[DD-r2SCANH with spin-orbit coupling] MgGaSe2Br (space group P63mc): bandgap difference (lowest direct − fundamental, DD-r2SCANH) = 0.00 eV
[DD-r2SCANH with spin-orbit coupling] ilmenite-type VCuO3 (space group R-3, rhombohedral): bandgap difference (lowest direct − fundamental, DD-r2SCANH) = 0.04 eV
[DD-r2SCANH with spin-orbit coupling] cubic cesium lead bromide (space group Pm-3m, cubic): bandgap difference (lowest direct − fundamental, DD-r2SCANH) = 0.00 eV
[DD-r2SCANH with spin-orbit coupling] Rb(HF)F·H2O (space group Pc): bandgap difference (lowest direct − fundamental, DD-r2SCANH) = 0.00 eV
[DD-r2SCANH with spin-orbit coupling] CuHgPS4 (space group I-4): bandgap difference (lowest direct − fundamental, DD-r2SCANH) = 0.18 eV
[DD-r2SCANH with spin-orbit coupling] YLuCl6 (space group R3, rhombohedral): bandgap difference (lowest direct − fundamental, DD-r2SCANH) = 0.18 eV
[DD-r2SCANH with spin-orbit coupling] Sb2O3 (antimony trioxide) (space group Pccn, orthorhombic): bandgap difference (lowest direct − fundamental, DD-r2SCANH) = 0.00 eV
[DD-r2SCANH with spin-orbit coupling] ScRbSiO4 (space group R-3, rhombohedral): bandgap difference (lowest direct − fundamental, DD-r2SCANH) = 0.02 eV